First-principles data

When the (110) facet of Tl2TeCl2Br4 [C2/m, #12] (11.9 Å thick layer) is calculated with PBEsol, the ionisation energy is 6.51 eV.
We ran HSEsol on the (11-20) facet of Mg2HgZnTe4 [P3m1, #156] (9.0 Å thick layer) and found that its ionisation energy is 5.98 eV.
When the (100) facet of zinc tantalate [Imm2, #44] (11.3 Å thick layer) is calculated with PBEsol, the ionisation energy is 6.89 eV.
We ran r2SCAN+D3(BJ)-ATM on the (100) facet of CdZn2STe2 [I-4m2, #119] (4.2 Å thick layer) and found that its ionisation energy is 5.26 eV.